Formula & Symmetry & System & Theory & Remark & Result \\
\hline
NbVC & C2/m & neutral V-on-Nb antisite, 36-atom cell, from the pure elements & optPBE-vdW & doubtful: it includes the strain energy of another functional's geometry & defect formation enthalpy ΔH$_f$ -0.1 eV \\
Ge2 S4 Si1 Sn1 Te4 & P2 & - & r2SCAN & - & ΔE$_f$ -0.3 eV per atom \\